Calculated properties

## the reaction H2O* + F* → HF* + OH* on Al/Cu-terminated θ-CuAl2(101)
harmonic transition-state theory on r²SCAN+rVV10//rev-vdW-DF2 results
remark: the same calculation in rev-vdW-DF2 missed its lab check on barriers
log10 of the reverse rate constant in s⁻¹ at 300 °C, per site at unit coverages: 12.8

## m-O2Zr, vanadium-for-Zr substitution, charge -1, spin 1, about C1 symmetry, nucleus: O with 3 Zr at 2.13 to 2.21 Å and 1 V at 2.33 Å, 2.33 Å from the atom with the most spin
HSE06 results
isotropic ¹⁷O hyperfine constant A_iso: 1.28 MHz
anisotropic ¹⁷O hyperfine coupling constant b (A∥ = a + 2b): 0.76 MHz
C_Q(¹⁷O): -0.49 MHz
quadrupolar asymmetry parameter η_Q: 0.42
∫(ρ↑ − ρ↓) dV over the atom's Voronoi cell: 0.000 electrons
net p-electron spin within the atom's projector augmented-wave sphere: -0.007 electrons

## amorphous In-Ga oxide (In:Ga = 2:1), In atom (bonded to 5 O; 3.57 Å from the defect) at an O vacancy holding one H (charge +1; as H on metal; the missing O was bonded to 2 In and 1 Ga; nearest metals Ga at 2.0 Å, In at 2.1 Å, In at 2.2 Å, In at 3.4 Å and In at 3.6 Å)
HSE06 on r²SCAN geometries results
remark: such values missed their lab check, which had only other elements; a learned potential made the glass; includes a lasting rearrangement of the glass
¹¹⁵In NQCC (C_Q): -287 MHz

## wurtzite GaN (P63mc), Be on Ga's site next to Ca on Ga's site, net spin 1 μB at charge +1 and 0 μB at charge 0
r2SCAN results
remark: one charge would lose its carrier to a band; from an extrapolated curve; such values missed their lab check
ΔE_rel at q = +1, initial geometry q = 0: 0.60 eV
Huang–Rhys factor S for relaxation in charge state +1 from the geometry of charge state 0: 12

## pristine Ru(0001) slab, band of the antisymmetric W-C stretch of C bonded to O and W (one mode per cell) at the reacting site before the step W(CO)5* → W(CO)4* + CO* (earlier: W(CO)6 dissociates at its bond to CO), slab model with a cell area of 1.0 nm²
rev-vdW-DF2 results
remark: not checked against measurements
surface-normal component of the infrared intensity per cell: 0.0 km/mol

## NH2/H-terminated AlN(10-10) (one NH2 on each top-layer Al, one H on each top-layer N), Cl atom (bonded to Al; accepting 3 H bonds from N; one of 2 alike) of intact adsorbed AlCl3, 1.08 nm⁻² coverage
r²SCAN ΔSCF on r²SCAN+rVV10 geometries results
remark: its lab check passed, but had no case like this
binding energy E_b of the chlorine 2p3/2 level with respect to the vacuum level of the surface without adsorbates (calibrated to one measured line): 202.16 eV

## surface step Al(C2H5)3(ads) → Al(C2H5)2(ads) + C2H5(ads) on Al/Ni-terminated NiAl(110) with a preadsorbed acac coverage of 2.4 nm⁻², 1.64 nm² cell, acac: acetylacetonate
rev-vdW-DF2 results
d_TS(Al-C), breaking bond: 2.95 Å
magnitude of the imaginary frequency at the transition state in the rigid-slab approximation: 107 1/cm
net charge on the adsorbate at the saddle point (Bader partitioning): -0.22 e
zero-point vibrational energy correction to the forward reaction barrier: 0.01 eV

## Al3Ru2 (I4/mmm), free-standing [110] NW (diameter 0.63 nm), modeled as a periodic Al6Ru4 cell of 10 atoms
PBEsol on rescaled r²SCAN geometries results
highest atom-resolved magnetic moment: 0.29 Bohr magnetons
minimum atomic magnetic moment m_min (negative when opposite to the largest moment): 0.00 Bohr magnetons
Σμ_i over all atoms in the 10-atom cell: 1.16 Bohr magnetons

## Ni(PF3)4 adspecies on the Al termination of Ni2Al3(10-11)
optB88-vdW//rev-vdW-DF2 results
remark: the same calculation in rev-vdW-DF2 missed its lab check on binding energies
Gibbs free energy change on adsorption (harmonic) at 200 °C and 10 Pa: 0.63 eV
Gibbs free energy change on adsorption (harmonic) at 300 °C and 10 Pa: 0.89 eV
Gibbs free energy change on adsorption (harmonic) at 400 °C and 10 Pa: 1.14 eV

## rhombohedral LaAlO3 (R-3c), Mn on Al's site, net spin 3 μB at charge +1 and 4 μB at charge 0
HSE06 results
remark: such energies were too low in their lab check
E_em^vert (e⁻ capture, initial q = +1): 1.47 eV
vertical defect-to-conduction-band transition energy, initial charge 0: 4.25 eV
vertical transition energy for radiative hole capture, initial charge state 0: 1.21 eV
optical ionization energy (vertical) for hole detrapping from charge +1: 3.99 eV

## product complex of the gas-phase silylation W((CH3)3CN)2(N(CH3)2)2 + SiH4 → W((CH3)3CN)2(N(CH3)2)(SiH3) + HN(CH3)2, spin singlet
PBE0-D3(BJ)//ωB97X-D3(BJ) results
remark: not checked against measurements
ΔH(298 K) relative to separated reactants: -1.3 kJ mol⁻¹

## vitreous Ga2O3, reaction Ga-O + H2S → Ga-SH + H-O of one molecule with one Ga-O bond, average of 3 typical bonds
r²SCAN+rVV10 results
remark: this method missed its lab check on reaction energies; a learned potential made the glass; the search is unsure in glasses with a metal; many such bonds gave no path; at some sites the attacked bond doesn't fully break; at some sites it includes a lasting rearrangement of the glass
reaction energy relative to the gas-phase molecule and the pristine glass (negative = exothermic): 1.28 eV

## reaction Zr(cyclo[CCHCHCHCH])Cl3* → ZrCl3* + cyclo[CCHCHCHCH]* on Al-terminated D023-ZrAl3(110)
optB88-vdW//rev-vdW-DF2 results
remark: this method puts whole depositions too far uphill
surface reaction energy ΔE, each adsorbate in its own cell: 0.98 eV

## alpha-quartz O2Si, S_O–P_Si pair, charge 0, spin 1/2, about C1 symmetry, nucleus: O with 1 P at 1.59 Å and 1 Si at 1.63 Å, 1.59 Å from the atom with the most spin
r²SCAN on HSE06 geometries results
remark: this charge is never the stable one
C_Q(¹⁷O): -7.45 MHz
∫(ρ↑ − ρ↓) dV over the atom's Voronoi cell: 0.013 electrons

## gaseous CI2, name: diiodomethylene
binary-encounter-Bethe (BEB) theory on G0W0 levels//ωB97X-D3(BJ) results
remark: this method missed its lab check
peak electron-impact TICS: 13.1 Å²

## fluorinated anatase TiO2(101), with 5.2 terminal F and 5.2 bridging F per nm², after adsorbing 5.2 HF per nm², in-plane supercell area: 1.16 nm2
r²SCAN+rVV10 results
remark: a rebuilt layer, which a real surface needn't reach
valence band maximum of the slab's upper half relative to vacuum: -9.19 eV
conduction band minimum of the slab's upper half relative to vacuum: -6.30 eV

## rutile O2Sn (P42/mnm), point defect Bi_Sn, charge 0, spin 1/2, about D2h symmetry, nucleus: Sn with 6 O at 2.05 to 2.08 Å, 3.25 Å from the atom with the most spin, mean of 2 alike
DD-PBE0 on HSE06 geometries results
remark: the isotropic part lacks core polarization
a_iso(¹¹⁹Sn): -145 MHz
¹¹⁹Sn dipolar hyperfine coupling T (A∥ = a_iso + 2T): 0.93 MHz

## amorphous HfO2 with a surface OH density of 6.7 nm⁻², Si atom (in SiH2; bonded to 2 H, and to 2 O of the surface) of reacted SiH2 (turned into H3OSi (with OH from the slab, on O)), 0.84 nm⁻² coverage
HSE06 ΔSCF on r²SCAN+rVV10 geometries results
remark: not checked against measurements; one small patch, and a learned potential made the glass; other products may be lower; less sure, as electrons probably drifted into a level that the hole pulls down
Si 2p3/2 binding energy shift relative to Si bonded to 2 H in gas-phase SiH2: -2.31 eV

## a-Ga-Zn-O (cation ratio Ga:Zn = 1:5), O atom (bonded to 4 Zn; 3.80 Å from the defect) at an O vacancy holding one H (charge -1; as H on metal; the missing O was bonded to 5 Zn; nearest metals Zn at 2.0 Å, Zn at 2.0 Å, Zn at 2.2 Å, Zn at 2.4 Å and Zn at 2.5 Å)
r2SCAN results
remark: not checked against measurements; a learned potential made the glass; it may ionize in a larger cell; metals trap two of the electrons, and in HSE06 such forms are almost never as stable as charge +1; without the cell's charged background, about 0.2 eV higher per unit of positive charge; with the core hole its sign may differ
O 1s XPS binding energy shift (initial-state approximation) referenced to the mean of all O sites in the defect-free film: -0.34 eV
O 1s binding energy shift in the initial-state approximation, relative to the same atom without the defect: -0.24 eV

## Se-doped AlAs (F-43m, 6.8×10²⁰ cm⁻³, 3.12% of As sites substituted), non-SOC calculation, ordered array of neutral impurities, host at its undoped r2SCAN lattice constants
TASK on r²SCAN geometries results
remark: not checked against measurements
electron Fermi energy (E_F − E_c) from the unperturbed host band structure at the same carrier concentration: 0.351 eV
D(E_F) for rigid bands of the pure host at matched electron density: 3.3e+21 per eV per cm³

## pristine Mo(110) slab, band of the C-C stretch of C bonded to two C and two Mo (mixed with the bend of CH bonded to two C and two Mo; C-C stretch of CH bonded to two C and Mo; one mode per cell) at the reacting site after the step C5H5* → C5H4* + H* (earlier: Cp is adsorbed alone), slab model with a cell area of 1.1 nm²
PBEsol results
remark: the product may have lower forms
average length of the stretching bonds: 1.452 Å

## amorphous oxide with a metal composition of In:Ga:Zn = 4:2:3, Zn atom (bonded to 4 O; 3.10 Å from the defect) at an O vacancy with one H 3.7 Å away (charge -1; as H on metal; the missing O was bonded to 1 In, 1 Ga and 2 Zn; the metals nearest to the vacant site are Zn at 1.6 Å, In at 2.0 Å, In at 2.2 Å, Zn at 2.3 Å and Ga at 3.0 Å)
HSE06 on r²SCAN geometries results
remark: such values missed their lab check; a learned potential made the glass; it may ionize in a larger cell; metals trap two of the electrons, and in HSE06 such forms are almost never as stable as charge +1
⁶⁷Zn quadrupole coupling constant (C_Q): 15.9 MHz

## gaseous VCpF⁻, quintet, anion of: (cyclopentadienyl)fluorovanadium
ωB97X-D3(BJ) results
remark: a ground state's spin is unsure; the ion is at best metastable
minimum center–ligand bond length r(V–C): 2.340 Å
longest center-to-ligand V–C distance: 2.363 Å
d(V–F): 1.896 Å
∠(Cp_cent–V–F): 136 deg

## Al(C2H5)3(a) → Al(C2H5)2(a) + C2H5(a) on Al-terminated RuAl(100) with 7.4 adsorbed CO per nm², periodic surface cell of 1.07 square nanometres
RPBE//rev-vdW-DF2 results
remark: the barrier may be too high, as the path starts above the reactants' lowest state; the surface itself rearranges; the layer rearranges into a higher form than its reference, and a lower one may exist; an earlier saddle may be higher; it binds differently on the clean surface
transition-state energy relative to that on the clean surface, both referenced to the gas phase: 2.17 eV

## amorphous In-Ga-Zn oxide (In:Ga:Zn = 3:2:1), O atom (bonded to 2 In and 2 Ga at 1.85 to 2.63 Å), defect-free, quenched sample 3
r2SCAN results
remark: such values missed their lab check; a learned potential made the glass
C_Q(¹⁷O): 3.90 MHz
η_Q: 0.57

## a-In-Ga-O (cation ratio In:Ga = 1:1), O atom (bonded to 2 In and 1 Ga; 2.91 Å from the defect) at interstitial H (charge +1; as a hydroxyl; nearest metals In at 2.6 Å, In at 2.6 Å, In at 3.0 Å, In at 3.4 Å and In at 3.4 Å)
r2SCAN results
remark: not checked against measurements; a learned potential made the glass; without the cell's charged background, about 0.2 eV higher per unit of positive charge; with the core hole its sign may differ
O 1s XPS binding energy shift (initial-state approximation) referenced to the mean of all O sites in the defect-free film: -0.09 eV
O 1s binding energy shift in the initial-state approximation, relative to the same atom without the defect: 0.01 eV

## Al7InN8 (Cm), point defect B_N, ordered compound, not a random alloy, Wyckoff site 2a, 4 × Al at d_avg = 1.94 Å
DD-RSH-CAM results
nearest-neighbour B–N distance, charge state +6: 1.46 Å
magnitude of the B displacement from its lattice site for defect charge +6: 2.29 Å

## H-terminated Ge(111) (one H per top Ge atom) with 0.8 H per nm² replaced by F, reaction H(surface) + HF(g) → F(surface) + H2(g), in-plane supercell area: 1.25 nm2
RPBE//r²SCAN+rVV10 results
remark: r2SCAN+rVV10 missed its lab check on metals
integral reaction energy at this coverage, averaged from zero coverage: -0.34 eV

## [Ir(H2O)6]³⁺(aq) + C3H3N2⁻(aq) ⇌ [Ir(C3H4N2)(OH)(H2O)4]²⁺(aq) + H2O, ligand, in any protonation state: pyrazole
ωB97M-V/SMD//B3LYP-D4 with no outer waters results
remark: this method missed its lab check; the method's mean absolute error on like measurements is 9.3 log units
log K for binding at 25 °C: 33.8
standard Gibbs free energy change for the reaction at 25 °C: -192.8 kJ mol⁻¹

## [Bi(C2O4)(OH)(H2O)3] in aqueous solution, pentagonal pyramidal, singlet, ligand bound by 2 carboxyl O; ligand, in any protonation state: oxalate
ωB97M-V/SMD//B3LYP-D4 with no outer waters results
IAO partial charge of Bi: 1.76 e
IAO charge of oxalate: -1.54 e
IAO charge on the hydroxide ligand: -0.55 e
mean IAO charge of the aqua ligands: 0.11 e
intrinsic atomic orbital (IAO) charge of the most positive hydrogen: 0.428 e

## corundum (Al2O3), Zn_Al–F_O pair, charge -2, atom: Al with 1 F at 1.77 Å and 5 O at 1.89 to 2.05 Å, 1.8 Å from the defect
HSE06 ΔSCF on r²SCAN geometries results
remark: such values missed their lab check, which had only other elements
Al 2p core-level shift relative to the perfect crystal: -0.67 eV

## P in place of an interfacial Al atom in the RuAl(110)/Ti(0001) coincidence cell, area per solute 1.26 nm², surface cell ratio 10:18, relative rotation 5.3°, residual Ti strain -2.2% / -4.2%
PBEsol results
remark: the same calculation in r2SCAN missed its lab check; an idealized interface, with no sites tried inside the Ti; the conductor would break within itself first
effect of solute on work of separation, per solute atom, Rice-Wang (positive = cohesion-enhancing, negative = embrittling), Ti-side fracture surface carrying the solute: 1.80 eV